Simulation summary

1. Yb2Be2NiSi2O10 (P21/c): r²SCAN+U atomic volume 10.0 Å3/atom